Formula & Space group & Method & Remark & Formation enthalpy [eV atom⁻¹] \\
\hline
orthorhombic La4RuCuAu2 & No. 25 & vdW-DF-cx & doubtful: it includes the strain energy of another functional's geometry & -0.44 \\